An In atom (bonded to 6 O; 3.22 Å from the defect) at interstitial H (charge -1; as a hydroxyl; nearest metals Ga at 2.4 Å, Ga at 2.4 Å, Zn at 2.6 Å, Zn at 3.1 Å and Zn at 3.1 Å) in non-crystalline InGaZnO4 was studied in LAK on r²SCAN geometries (remark: such values missed their lab check, which had only other elements; a learned potential made the glass; metals trap two of the electrons, and in HSE06 such forms are almost never as stable as charge +1; includes a lasting rearrangement of the glass; the sign means little, as η is near 1), where its ¹¹⁵In quadrupole coupling C_Q (eQV_zz/h) equals 160 MHz.